First-principles data

HfPt₃S₈ (C2/m, monoclinic) | HSE06+D3 | computed VBM–CBM gap 1.66 eV
BaNb7O9 (P4/mmm), Cl substituting for O (site 1 of 4), 1 in 18 | r2SCAN | cell length a 4.215 angstrom | c 12.78 angstrom | average nearest-neighbor distance at the 2-coordinate dopant site 2.428 angstrom | ΔV_atom/V_atom 3.381 %
Ti₂RuCoSi₂(100) slab (Pmn2₁, orthorhombic), slab thickness = 5.7 Å | BEEF-vdW (remark: doubtful: it includes the strain energy of another functional's geometry) | surface energy γ 2.40 J m⁻²
CaGeO₃ wollastonite, lead substitutional on germanium (site 3 of 3), 1 of 6 replaced | DD-r2SCANH | computed max. energy gap near EF 5.982 eV | computed gap between the highest occupied and lowest unoccupied levels 5.982 eV
Ga5AlP2Sb4 (P3m1), Cd substituting for Al, 1 in 4 | HSE06 (remark: doubtful) | total spin moment ms of the cell 0.000 μ_B | maximum atom-resolved spin moment 0.000 μ_B
NH₄At (P4̄3m, cubic) | PET-MAD-S 1.6 (machine-learned potential) | frequency of the lowest Γ-point optical mode (negative values denote imaginary frequencies) 116.5 cm⁻¹
LuBi₂O₄At (P4/mmm, tetragonal), lead substitutional on bismuth, 1 of 8 replaced | HSE06 (remark: doubtful) | total spin moment ms of the cell 0.000 μ_B | maximum atom-resolved spin moment 0.000 μ_B
ScAgTe₂O₈ (Cmmm, orthorhombic) | PBEsol | shear modulus (VRH average) 51.22 GPa | polycrystalline Young's modulus (Hill) 137.5 GPa | Poisson's ratio (Hill) 0.342 | longitudinal acoustic velocity (polycrystalline average) 6.020 km s⁻¹ | vt (polycrystal) 2.948 km s⁻¹ | θD from elastic constants 423.8 K
CdBr₂ (R3̄m, rhombohedral), two-dimensional (2D) nanosheet, 3-layer | HSE12s | ionization potential 8.22 eV
Ba2UCu2Se5 (C2/m) | r2SCAN | maximum atom-resolved spin moment 2.151 μ_B
Zr₃MoC₂N₂ (P1, triclinic) | r2SCAN | cell length a 3.238 angstrom | lattice parameter b 5.588 angstrom | c 5.608 angstrom
SrSnSeS (Cm, monoclinic) | r2SCAN-L | me* 0.22 mₑ
Li₄Mg₄Bi₃As (P4̄3m, cubic) | evGW0@r2SCAN | computed VBM–CBM gap 1.39 eV
Ca3Pd2Ag (P4/mmm), (110) surface, 10.0 Å film | PET-OMat-S (machine-learned potential) | surface energy γ 0.58 J m⁻²
Ti₂Al(101̄0) slab (P6₃/mmc, hexagonal), slab thickness = 15.6 Å | HSE12s (remark: doubtful: it includes the strain energy of another functional's geometry) | surface energy γ 2.49 J m⁻²
Au₂Ag₃, slab model of the (0001) surface, ~12 Å thick ({111} of the parent cubic lattice), outermost Ag replaced by Cu | r2SCAN | DOS within ~0.2 eV of EF 0.295 states/eV per atom
K2PtCl6-type Rb₂HfCl₆, tantalum substitutional on hafnium, 1 of 4 replaced | DD-PBE0 | computed gap between the highest occupied and lowest unoccupied levels 3.347 eV | total spin moment ms of the cell 1 μ_B | maximum atom-resolved spin moment 0.747 μ_B
TiIr₂Cu (P4/mmm, tetragonal), neutral iridium monovacancy, 32-site supercell, all Δμ = 0 relative to the elemental phases | TM (remark: doubtful: it includes the strain energy of another functional's geometry) | defect formation energy 2.35 eV
Sn₃Ge₄ (P1̄, triclinic), thallium substitutional on tin (site 3 of 3), 1 of 12 replaced | BEEF-vdW (remark: doubtful: it includes the strain energy of another functional's geometry) | ΔE_sub 0.83 eV
Sr₂SiO₄(010) slab (Fddd, orthorhombic), slab thickness = 5.1 Å | vdW-DF-cx | electron affinity 1.97 eV
HfPd₅Zn (P4/mmm, tetragonal), neutral antisite zinc on the hafnium sublattice, 28 atoms per supercell | vdW-DF2 | DOS within ~0.4 eV of EF 0.505 states/eV per atom
MgMn₂P₂O₈F₂ (P1̄, triclinic), neutral oxygen monovacancy (site 4 of 4), 30 atoms per supercell | r2SCAN+rVV10 | total spin moment ms of the cell 0.000 μ_B | maximum atom-resolved spin moment 3.558 μ_B
L12-ordered Fe₃Pt | r2SCAN+rVV10 | DOS within ~0.4 eV of EF 0.843 states/eV per atom | spin polarization around the Fermi energy -75.08 % | maximum atom-resolved spin moment 3.080 μ_B [expt.: ordered moment 2.7 μB (ordered fcc, for Fe)]
VTeI (P2₁/m, monoclinic), two-dimensional (2D) nanosheet, 2-layer | HSEsol | electron affinity 4.59 eV
V₆RuPd (Pm3̄, cubic), neutral palladium monovacancy, 32 atoms per supercell | HSE06 | DOS within ~0.4 eV of EF 0.683 states/eV per atom
InSnBi, slab model of the (100) surface, around 9 angstroms thick, outermost indium swapped out for mercury | r2SCAN | DOS within ~0.2 eV of EF 0.430 states/eV per atom
ScAgSnS3 (Cmcm), (010) surface, 20.5 Å film | GAM | ionization potential 5.05 eV
Ag₄Al₃ (Immm, orthorhombic), neutral silver monovacancy (next to 6 Ag and 6 Al), 35 atoms per supercell | PBEsol | DOS within ~0.4 eV of EF 0.294 states/eV per atom
Sc2Ir3In2 (Cm) | PBEsol | volume per atom 18.1 Å3/atom
Hf₂Ge (I4/mcm, tetragonal) | r2SCAN-L | DOS within ~0.2 eV of EF 0.393 states/eV per atom
In₃GaSe₄ (Pm3̄m, cubic) | HSE06 | DOS within ~0.4 eV of EF 0.360 states/eV per atom | largest normal-mode wavenumber at the simulation cell's Brillouin-zone center 142.0 cm⁻¹
Cu3P (P63cm), neutral Cu vacancy (site 4 of 4), 24-atom cell | r2SCAN | DOS within ~0.4 eV of EF 0.165 states/eV per atom